Calculated properties

At the hybrid DFT (HSE06) level, Sᵢ⁰ in GaInS₂ (I4/mcm) (32-atom cell, chemical potentials of the pure elements) (remark: doubtful: it includes the strain energy of another functional's geometry) shows a formation energy E_f of 1.8 eV.
At the PET-MAD-S 1.6 (machine-learned potential) level, Se_Sn⁰ in SnGeSe₄ (Pc) (36-atom cell, chemical potentials of the pure elements) shows a formation energy E_f of 2.6 eV.
At the DFT-PBEsol level, Si_C⁰ (next to 3 Ta and 3 Ti) in Ti₂TaC₂Si (P3̄m1) (48-atom cell, chemical potentials of the pure elements) shows a formation energy E_f of 3.9 eV.
At the SevenNet-0 (machine-learned potential) level, Ag_Na⁰ (site 1 of 2) in AgScNa₂F₆ (R3) (30-atom cell, chemical potentials of the pure elements) shows a formation energy E_f of 3.7 eV.
At the DFT-PBEsol level, Zn_Sn⁰ in SnZnSiO₅ (Amm2) (48-atom cell, chemical potentials of the pure elements) shows a formation energy E_f of 2.8 eV.
According to DFT (r2SCAN), Ta_As⁰ (8-fold site) in TaAs₂ (C2/m) (Ta-rich case, periodic cell with 36 atoms) has a formation energy E_f of 2.5 eV.
According to DFT (r2SCAN), Ga_Co⁰ in SnGa₂Co₂ (P3̄m1) (30-atom cell, chemical potentials of the pure elements) (remark: doubtful: it includes the strain energy of another functional's geometry) has a formation energy E_f of 0.5 eV.
According to DFT-PBEsol, V_Co⁰ in Al₄CuCo₂Ru (R3̄m) (32-atom cell, chemical potentials of the pure elements) has a formation energy E_f of 0.9 eV.
According to DFT-PBEsol, Gaᵢ⁰ in GaInScN₃ (Cm) (36-atom cell, chemical potentials of the pure elements) has a formation energy E_f of 4.2 eV.
At the DFT (r2SCAN) level, V_Cu⁰ (next to 7 Al and 5 Cu) in Al₅Cu₂Ag (Cm) (24-atom cell, chemical potentials of the pure elements) shows a formation energy E_f of 1.0 eV.
At the vdW-DF3-opt1 level, Hᵢ⁰ in Zr₂S₃ (R3̄) (Zr-rich case, periodic cell with 40 atoms) (remark: doubtful: it includes the strain energy of another functional's geometry) shows a formation energy E_f of 0.4 eV.
According to DFT-PBEsol, V_Si⁰ (3-fold site) in Ru₁₂Zr₂Si₇ (P6̄) (42-atom cell, chemical potentials of the pure elements) has a formation energy E_f of 2.5 eV.
According to MACE-MPA-0 (machine-learned potential), a neutral Hf vacancy (14-fold site) in Hf3Co (Cmcm) (24-atom cell, Co-rich) has a formation energy E_f of 2.4 eV.
At the OFR2 level, V_Ag⁰ in Al₉Ag₂Ti (P4/mmm) (48-atom cell, chemical potentials of the pure elements) (remark: doubtful: it includes the strain energy of another functional's geometry) shows a formation energy E_f of 0.2 eV.
At the hybrid DFT (HSE06) level, La_Ca⁰ in LaCaPTe (R3m) (28-atom cell, chemical potentials of the pure elements) (remark: doubtful: it includes the strain energy of another functional's geometry) shows a formation energy E_f of -0.4 eV.
According to HSE06+D3(BJ), V_Se⁰ (site 3 of 5) in Ga₆TeSe₅ (P3m1) (36-atom cell, chemical potentials of the pure elements) (remark: doubtful: it includes the strain energy of another functional's geometry) has a formation energy E_f of 3.7 eV.
According to MACE-MPA-0 (machine-learned potential), V_Ge⁰ (10-fold site) in Ti₃HfGe₂Si₆ (C2) (36-atom cell, chemical potentials of the pure elements) has a formation energy E_f of 1.5 eV.
According to r²SCAN+D3(BJ)-ATM, a neutral Si vacancy in TaNb4Cu4Si4 (I4/m) (26-atom cell, from the pure elements) has a formation energy E_f of 3.8 eV.
At the r²SCAN+D3(BJ)-ATM+SOC level, a neutral Pd vacancy (site 2 of 5) in Sc3Pd12Sb (P4/mmm) (32-atom cell, from the pure elements) (remark: doubtful: it includes the strain energy of another functional's geometry) shows a formation energy E_f of 1.0 eV.
According to DFT-PBEsol, a neutral Si vacancy (next to 1 C) in Si6CGe5 (C222) (24-atom cell, from the pure elements) has a formation energy E_f of 1.9 eV.
According to DFT-PBEsol, V_Sb⁰ in Ti₅Ge₂Sb (I4/mcm) (32-atom cell, chemical potentials of the pure elements) has a formation energy E_f of 5.0 eV.
According to BEEF-vdW, V_O⁰ (site 3 of 5) in Lu₂GeSiO₇ (Cm) (33-atom cell, chemical potentials of the pure elements) (remark: doubtful: it includes the strain energy of another functional's geometry) has a formation energy E_f of 3.9 eV.
According to LAK, Oᵢ⁰ in Al₈As₇Sb (Cm) (48-atom cell, chemical potentials of the pure elements) (remark: doubtful: it includes the strain energy of another functional's geometry) has a formation energy E_f of -1.7 eV.
According to PET-OMat-S (machine-learned potential), V_Sr⁰ in Cu₂MgSr (P6₃/mmc) (32-atom cell, chemical potentials of the pure elements) has a formation energy E_f of 2.3 eV.